{"compound": "CaHf15O31", "space_group": "P1", "system": "(-311) surface", "method": "r2SCAN meta-GGA", "surface energy [J/m2]": 1.15}
{"compound": "Th4Os3", "space_group": "I-43d", "system": "(321) surface", "method": "r2SCAN meta-GGA", "surface energy [J/m2]": 1.29}
{"compound": "SnP2N4", "space_group": "Cmm2", "system": "(110) surface", "method": "r²SCAN+rVV10", "surface energy [J/m2]": 1.70}
{"compound": "Sb2TeSe3", "space_group": "P21/m", "system": "(100) surface", "method": "r²SCAN+rVV10", "surface energy [J/m2]": 0.21}